Simulation summary

Within r2SCAN, an O atom (bonded to 3 In and 1 Zn; 2.78 Å from the defect) at an O vacancy holding one H (charge -1; as H on metal; the missing O was bonded to 2 In and 2 Zn; nearest metals Zn at 2.1 Å, In at 2.2 Å, In at 2.3 Å, Zn at 2.3 Å and Ga at 3.4 Å) in amorphous InGaZnO4 of low density (5.24 g/cm³) (remark: such values missed their lab check; a learned potential made the glass; it may ionize in a larger cell; metals trap two of the electrons, and in HSE06 such forms are almost never as stable as charge +1) is found to have an electric quadrupole coupling constant C_Q of the O-17 nucleus of 2.61 MHz and a quadrupolar asymmetry parameter η_Q of 0.26. an isolated system of one neutral iron atom and one neutral platinum atom (lowest electronic state identified) was studied in scalar-relativistic r2SCAN, where its energy of the second-lowest electron configuration found relative to the lowest at r = 0.4 Å equals 0.45 eV, its energy of the second-lowest electron configuration found relative to the lowest at r = 0.45 Å equals 0.13 eV, its energy of the second-lowest electron configuration found relative to the lowest at r = 0.5 Å equals 0.16 eV, its energy of the second-lowest electron configuration found relative to the lowest at r = 0.6 Å equals 0.38 eV, its energy of the second-lowest electron configuration found relative to the lowest at r = 0.7 Å equals 0.99 eV and its energy of the second-lowest electron configuration found relative to the lowest at r = 0.8 Å equals 0.89 eV. gaseous TiCl2(OtBu)⁺ (singlet, cation of: (tert-butoxo)dichlorotitanium) was studied in ωB97X-D3(BJ), where its Ti Hirshfeld charge equals 0.83 e, its net charge on each Cl atom from Hirshfeld population analysis equals -0.02 e and its Hirshfeld charge of the tert-butoxy group equals 0.21 e. a single Rh adatom at an A-type step on Rh(111) with 50% Ni in the edge row, at every other site was studied in RPBE (remark: the same calculation in r2SCAN+rVV10 missed its lab check on barriers; the slab's magnetism may be an artefact; the added element's arrangement is assumed), where its E_a for hopping on the upper terrace equals 0.156 eV, its hopping activation energy along the base of the step equals 0.756 eV, its E_hop for descent over the step (from the upper edge) equals 0.616 eV, its Ehrlich–Schwöbel barrier via hopping (saddle-point energy at the step minus that on the terrace) equals 0.466 eV, its E_a for step descent by exchange (initial state at the upper step edge) equals 0.259 eV and its excess energy of the exchange-descent transition state over the terrace-diffusion transition state equals 0.108 eV. Cl-for-Si substitution at the (114)[1-10] symmetric tilt grain boundary in MoSi2 with the C11b structure (1 solute atom per 0.81 nm²) was studied in r2SCAN (remark: not checked against measurements; the host has moments that may be an artifact; the fracture surfaces are metastable), where its effect of solute on work of separation, per solute atom, Rice-Wang (positive = cohesion-enhancing, negative = embrittling), without solute rearrangement to other surface sites equals -2.64 eV, its change in the Griffith work of interfacial separation due to the solute (solute left at the site where cleavage finds it) equals -0.52 J m⁻² and its FS segregation energy of the solute from a substitutional site in bulk MoSi2, solute remaining at the site exposed by cleavage (negative = bound) equals -4.71 eV. Within r2SCAN+rVV10, EtCOOH adsorbed on amorphous SiO2 with 4.1 OH per nm² (molecular adsorption, coverage 0.69 nm⁻²) (remark: one small patch, and a learned potential made the glass; the surface is metastable, as it has a lower form) is found to have a deformation energy of the surface of 0.07 eV, an adsorbate deformation energy of 0.04 eV, an interaction energy (E_int) of the distorted fragments, adsorbate and surface of -1.29 eV and a non-local van der Waals contribution to the adsorption energy of -0.36 eV. Within ωB97M-V//ωB97X-D3(BJ), the gas-phase ligand exchange WCl6 + Al(CH3)3 → W(CH3)Cl5 + Al(CH3)2Cl (remark: not checked against measurements) is found to have an enthalpy barrier at 298 K with respect to the free reactants on the singlet potential energy surface of 55.7 kJ/mol. Within r2SCAN, wurtzite Ga0.75Sc0.25N with compensating vacancies on 4.17% of the cation sites and compensating vacancies on 4.17% of the N sites (stress-free, one quasi-random Ga34Sc12N46 cell, single domain) (remark: not checked against measurements) is found to have a piezoelectric coefficient e33 of 0.77 C/m2, a piezoelectric coefficient e31 of -0.81 C/m2, a piezoelectric coefficient e15 of -0.46 C/m2 and an effective piezoelectric stress coefficient e31,f of a clamped film of -1.08 C/m2. the (111) γ-surface point halfway along 1/6[11-2] in a random fcc Ag0.917Al0.083 alloy (segregation not included) was studied in r2SCAN (remark: rough), where its normal expansion of the fault equals 0.07 angstrom. A neutral O atom on N's site in InN(10-10) surface without adsorbates (slab model with a 1.61 nm² lateral cell) was studied in HSE06-D3(BJ)//r2SCAN+rVV10 (remark: r2SCAN+rVV10 missed its lab check; its electronic state is in doubt), where its E(top layer) − E(layer 6) equals -0.88 eV, its ΔE_seg from layer 6 to layer 2, negative when the atom prefers layer 2 equals 0.15 eV, its E_seg(6→3), negative = favourable equals -0.30 eV and its energy change on moving the atom from the sixth to the fourth layer equals 0.00 eV. the reaction CNH2* → NH2* + C* on Si-terminated NbSi2(10-12) was studied in RPBE//rev-vdW-DF2 (remark: not checked against measurements; the surface itself rearranges), where its energy change of the surface reaction, each species adsorbed on its own equals -0.67 eV. the gas-phase reaction AlMe2(NEt2) → AlMe2 + NEt2 was studied in CCSD(T)//PBE0-D3(BJ) (remark: not checked against measurements), where its bond-breaking enthalpy at 298 K equals 398.8 kJ/mol.